Simulation summary

DFT (PBE) predicts that platinum telluride (PtTe) [P6₃/mmc, #194] (remark: doubtful) has a density of states within about 0.2 eV of the Fermi level of 0.612 states/eV per atom and a mean Fermi velocity of 5.826 10⁵ m/s.